crystal & space group & theory & result \\
\hline
Laves phase U2Fe3Ge & P63/mmc & r2SCAN & EFG tensor eigenvalue Vzz for Fe -1.68 ×10²¹ V/m²; Fe quadrupolar asymmetry parameter ηQ 0.28; EFG tensor eigenvalue Vzz for Ge 0.61 ×10²¹ V/m²; Ge quadrupolar asymmetry parameter ηQ 0.00; absolute value of the nuclear quadrupole coupling constant of germanium 2.88 MHz; highest-frequency Ge NQR line 0.480 MHz \\
LaPdAl4 & Cmcm & r2SCAN & EFG tensor eigenvalue Vzz for La 7.93 ×10²¹ V/m²; La quadrupolar asymmetry parameter ηQ 0.60; absolute value of the nuclear quadrupole coupling constant of lanthanum 39.5 MHz; highest-frequency La NQR line 8.15 MHz; EFG tensor eigenvalue Vzz for Pd 1.99 ×10²¹ V/m²; Pd quadrupolar asymmetry parameter ηQ 0.87 \\
CaAg5Zn2 intermetallic & Immm & r2SCAN & EFG tensor eigenvalue Vzz for Ca -2.05 ×10²¹ V/m²; Ca quadrupolar asymmetry parameter ηQ 0.35; absolute value of the nuclear quadrupole coupling constant of calcium 2.02 MHz; highest-frequency Ca NQR line 0.427 MHz; EFG tensor eigenvalue Vzz for Zn 2.81 ×10²¹ V/m²; Zn quadrupolar asymmetry parameter ηQ 0.77 \\
Sc3Pd12Bi intermetallic & P4/mmm & r2SCAN & EFG tensor eigenvalue Vzz for Bi 9.48 ×10²¹ V/m²; Bi quadrupolar asymmetry parameter ηQ 0.00; absolute value of the nuclear quadrupole coupling constant of bismuth 96.7 MHz; highest-frequency Bi NQR line 16.1 MHz \\
Y3Cu3Si (yttrium copper silicide) & C2/m & r2SCAN & EFG tensor eigenvalue Vzz for Si 2.11 ×10²¹ V/m²; Si quadrupolar asymmetry parameter ηQ 0.45 \\
LaPt2Al2 intermetallic & I4/mmm & r2SCAN & EFG tensor eigenvalue Vzz for La 11.2 ×10²¹ V/m²; La quadrupolar asymmetry parameter ηQ 0.00; absolute value of the nuclear quadrupole coupling constant of lanthanum 55.7 MHz; highest-frequency La NQR line 11.9 MHz; EFG tensor eigenvalue Vzz for Al -0.68 ×10²¹ V/m²; Al quadrupolar asymmetry parameter ηQ 0.00 \\
Zr4C2Bi & R-3m & r2SCAN & EFG tensor eigenvalue Vzz for C 0.12 ×10²¹ V/m²; C quadrupolar asymmetry parameter ηQ 0.00; EFG tensor eigenvalue Vzz for Bi -58.3 ×10²¹ V/m²; Bi quadrupolar asymmetry parameter ηQ 0.00; absolute value of the nuclear quadrupole coupling constant of bismuth 595 MHz; highest-frequency Bi NQR line 99.2 MHz \\
GdAg2 intermetallic & I4/mmm & r2SCAN & EFG tensor eigenvalue Vzz for Gd 0.22 ×10²¹ V/m²; Gd quadrupolar asymmetry parameter ηQ 0.30; absolute value of the nuclear quadrupole coupling constant of gadolinium 6.67 MHz; highest-frequency Gd NQR line 3.39 MHz; EFG tensor eigenvalue Vzz for Ag -1.56 ×10²¹ V/m²; Ag quadrupolar asymmetry parameter ηQ 0.17 \\
AlNb(PO4)2(SO4) & Cc & r2SCAN & EFG tensor eigenvalue Vzz for Al 2.46 ×10²¹ V/m²; Al quadrupolar asymmetry parameter ηQ 0.07; absolute value of the nuclear quadrupole coupling constant of aluminum 8.72 MHz; highest-frequency Al NQR line 2.61 MHz; EFG tensor eigenvalue Vzz for Nb -7.74 ×10²¹ V/m²; Nb quadrupolar asymmetry parameter ηQ 0.64 \\
Sr2Ga2F10·H2O & Cmce & r2SCAN & EFG tensor eigenvalue Vzz for O -13.7 ×10²¹ V/m²; O quadrupolar asymmetry parameter ηQ 0.50; absolute value of the nuclear quadrupole coupling constant of oxygen 8.46 MHz; highest-frequency O NQR line 2.43 MHz; EFG tensor eigenvalue Vzz for H 3.15 ×10²¹ V/m²; H quadrupolar asymmetry parameter ηQ 0.14 \\
As1 Cl3 F6 Se1 & P21/c & r²SCAN+rVV10 & EFG tensor eigenvalue Vzz for As -0.44 ×10²¹ V/m²; As quadrupolar asymmetry parameter ηQ 0.16; absolute value of the nuclear quadrupole coupling constant of arsenic 3.32 MHz; highest-frequency As NQR line 1.67 MHz; EFG tensor eigenvalue Vzz for Se -26.5 ×10²¹ V/m²; Se quadrupolar asymmetry parameter ηQ 0.04 \\
Br4 F1 Np1 & I4/m & r²SCAN+rVV10 & EFG tensor eigenvalue Vzz for Br 14.5 ×10²¹ V/m²; Br quadrupolar asymmetry parameter ηQ 0.22; absolute value of the nuclear quadrupole coupling constant of bromine 108 MHz; highest-frequency Br NQR line 54.5 MHz; EFG tensor eigenvalue Vzz for F 6.17 ×10²¹ V/m²; F quadrupolar asymmetry parameter ηQ 0.00 \\
Cs3Pb2CeSe6 & C2/m & r²SCAN+rVV10 & EFG tensor eigenvalue Vzz for Pb -0.91 ×10²¹ V/m²; Pb quadrupolar asymmetry parameter ηQ 0.11 \\
Rb2MnSc2S6 (rubidium manganese scandium sulfide) & C2/m & r2SCAN & EFG tensor eigenvalue Vzz for Rb -8.25 ×10²¹ V/m²; Rb quadrupolar asymmetry parameter ηQ 0.17; absolute value of the nuclear quadrupole coupling constant of rubidium 26.6 MHz; highest-frequency Rb NQR line 13.4 MHz; EFG tensor eigenvalue Vzz for Mn -0.51 ×10²¹ V/m²; Mn quadrupolar asymmetry parameter ηQ 0.77 \\
HfPd5Ge (hafnium palladium germanide) & P4/mmm & r2SCAN & EFG tensor eigenvalue Vzz for Hf -0.98 ×10²¹ V/m²; Hf quadrupolar asymmetry parameter ηQ 0.00; absolute value of the nuclear quadrupole coupling constant of hafnium 79.6 MHz; highest-frequency Hf NQR line 17.1 MHz; EFG tensor eigenvalue Vzz for Ge 1.29 ×10²¹ V/m²; Ge quadrupolar asymmetry parameter ηQ 0.00 \\
Rh2PdIn3 intermetallic & P4/mmm & r2SCAN & EFG tensor eigenvalue Vzz for Rh 1.53 ×10²¹ V/m²; Rh quadrupolar asymmetry parameter ηQ 0.00; EFG tensor eigenvalue Vzz for Pd 1.56 ×10²¹ V/m²; Pd quadrupolar asymmetry parameter ηQ 0.00; absolute value of the nuclear quadrupole coupling constant of palladium 24.9 MHz; highest-frequency Pd NQR line 7.48 MHz \\
LaCo3Ni2 intermetallic & P6/mmm & r2SCAN & EFG tensor eigenvalue Vzz for La 1.46 ×10²¹ V/m²; La quadrupolar asymmetry parameter ηQ 0.00; absolute value of the nuclear quadrupole coupling constant of lanthanum 7.26 MHz; highest-frequency La NQR line 1.56 MHz; EFG tensor eigenvalue Vzz for Co 2.36 ×10²¹ V/m²; Co quadrupolar asymmetry parameter ηQ 0.54 \\
Cu2Cr3TaS8 (copper chromium tantalum sulfide) & Pmma & r2SCAN & EFG tensor eigenvalue Vzz for Ta 11.3 ×10²¹ V/m²; Ta quadrupolar asymmetry parameter ηQ 0.40; absolute value of the nuclear quadrupole coupling constant of tantalum 862 MHz; highest-frequency Ta NQR line 182 MHz \\
NbOCl3 & P42/mnm & r²SCAN+rVV10 & EFG tensor eigenvalue Vzz for Nb -23.7 ×10²¹ V/m²; Nb quadrupolar asymmetry parameter ηQ 0.16; absolute value of the nuclear quadrupole coupling constant of niobium 183 MHz; highest-frequency Nb NQR line 30.5 MHz; EFG tensor eigenvalue Vzz for O -0.67 ×10²¹ V/m²; O quadrupolar asymmetry parameter ηQ 0.45 \\
As1 Ca1 Co1 F1 O4 & C2/c & r²SCAN+U & EFG tensor eigenvalue Vzz for F 6.26 ×10²¹ V/m²; F quadrupolar asymmetry parameter ηQ 0.76 \\
Rb3ScTh2Te6 (rubidium scandium thorium telluride) & C2/m & r²SCAN+rVV10 & EFG tensor eigenvalue Vzz for Sc -0.87 ×10²¹ V/m²; Sc quadrupolar asymmetry parameter ηQ 0.02; absolute value of the nuclear quadrupole coupling constant of scandium 4.62 MHz; highest-frequency Sc NQR line 0.990 MHz; EFG tensor eigenvalue Vzz for Th 1.43 ×10²¹ V/m²; Th quadrupolar asymmetry parameter ηQ 0.02 \\
Nb3O2Cl5 & Pnnm & r2SCAN & EFG tensor eigenvalue Vzz for O 0.91 ×10²¹ V/m²; O quadrupolar asymmetry parameter ηQ 0.63; absolute value of the nuclear quadrupole coupling constant of oxygen 0.564 MHz; highest-frequency O NQR line 0.159 MHz \\
Rb2AgTaTe4 & Fddd & r²SCAN+rVV10 & EFG tensor eigenvalue Vzz for Rb 1.01 ×10²¹ V/m²; Rb quadrupolar asymmetry parameter ηQ 0.47; absolute value of the nuclear quadrupole coupling constant of rubidium 3.26 MHz; highest-frequency Rb NQR line 1.69 MHz; EFG tensor eigenvalue Vzz for Ag -3.98 ×10²¹ V/m²; Ag quadrupolar asymmetry parameter ηQ 0.22 \\
Br2 F4 Tc1 Tl2 & C2/m & r²SCAN+rVV10 & EFG tensor eigenvalue Vzz for Tl 6.73 ×10²¹ V/m²; Tl quadrupolar asymmetry parameter ηQ 0.99; EFG tensor eigenvalue Vzz for Tc 12.4 ×10²¹ V/m²; Tc quadrupolar asymmetry parameter ηQ 0.21; absolute value of the nuclear quadrupole coupling constant of technetium 38.8 MHz; highest-frequency Tc NQR line 6.44 MHz \\